Compound & Symmetry & Case & Functional & Remark & Density of states within about 0.4 eV of the Fermi level [states/eV per atom] \\
\hline
Ba₂Mg₄Sn₃Sb (barium magnesium tin antimonide) & #115 & neutral Ar interstitial defect (Arᵢ), periodic cell with 30 atoms & r2SCAN+SOC & doubtful & 0.223 \\
Ba2IrCu & R3m & - & optB88-vdW & - & 0.656 \\
intermetallic Y₃Au₂Al & #123 & - & GGA-PBEsol & - & 0.637 \\
Ge₂SiC & #6 & neutral C self-interstitial (Cᵢ), periodic cell with 24 atoms & GGA-PBEsol & - & 0.156 \\